[rev-vdW-DF2//r²SCAN+rVV10] amorphous SiO2 with 4.1 OH per 100 Å² of surface, H2O adsorbed on a full inhibitor layer of (dimethylamino)trimethylsilane (bound by SiMe3(NMe2) + H* → SiC3H9* + C2H7N; 2.8 per nm²), 1.45 nm² cell (remark: r2SCAN+rVV10 missed its lab check on layers' densities and losses; one patch of a glass that a learned potential made; the slab has a lower form): E_ads of the molecule (negative = bound) = -0.48 eV